FeO3Ti (#1) by r²SCAN+U => lattice vibrational free energy at 50 K 67 meV per atom, lattice vibrational free energy at 100 K 66 meV per atom, lattice vibrational free energy at 200 K 59 meV per atom, lattice vibrational free energy at 298 K 44 meV per atom, lattice vibrational free energy at 600 K -37 meV per atom, lattice vibrational free energy at 1000 K -199 meV per atom
Al3Tm (#221) by r2SCAN => lattice vibrational free energy at 50 K 39 meV per atom, lattice vibrational free energy at 100 K 37 meV per atom, lattice vibrational free energy at 200 K 23 meV per atom, lattice vibrational free energy at 298 K -1 meV per atom, lattice vibrational free energy at 600 K -116 meV per atom, lattice vibrational free energy at 1000 K -327 meV per atom
Au2S2Sr (#141) by r²SCAN+rVV10 => lattice vibrational free energy at 50 K 27 meV per atom, lattice vibrational free energy at 100 K 19 meV per atom, lattice vibrational free energy at 200 K -9 meV per atom, lattice vibrational free energy at 298 K -47 meV per atom, lattice vibrational free energy at 600 K -207 meV per atom, lattice vibrational free energy at 1000 K -479 meV per atom
AgAsBa2 (#225) by r²SCAN+rVV10 => lattice vibrational free energy at 50 K 12 meV per atom, lattice vibrational free energy at 100 K 2 meV per atom, lattice vibrational free energy at 200 K -33 meV per atom, lattice vibrational free energy at 298 K -81 meV per atom, lattice vibrational free energy at 600 K -272 meV per atom, lattice vibrational free energy at 1000 K -586 meV per atom